Calculated properties

- RaAgAmS3 (space group C2/m): r²SCAN+rVV10 silver 4d occupation number per atom 9.8, normalized first moment of the occupied Ag 4d projected density of states about EF -3.63 eV, americium 6d occupation number per atom 2.0, americium 5f occupation number per atom 6.4, normalized first moment of the occupied Am 5f projected density of states about EF -0.84 eV, sulfur 3p occupation number per atom 4.9